Calculated properties

With r²SCAN, we obtain for one additional Cl atom incorporated in an amorphous Ti42Si8N50 matrix (zero-point energy omitted, average of the model structures) (remark: not checked against measurements; a most stable site has a host atom moved to another place, and a lower one may have been missed; the glass itself settled at a site, which makes this unsure; a site's energy may be too low, if the glass itself settled; a learned potential made the glass) a solution energy at the most stable site (per atom, from Cl2 gas) of -2.04 eV. Calculations on one additional N atom incorporated in an amorphous Ru72B28 matrix (single cell, most stable site, neighbours Ru 1.98, 1.99, 2.02, 2.03, 2.05 Å, no ZPE) with PBEsol on rescaled r2SCAN geometries (remark: not checked against measurements; a most stable site has a host atom moved to another place, and a lower one may have been missed; a learned potential made the glass) yield a solution energy at the most stable site (per atom, from N2 gas) of -0.02 eV.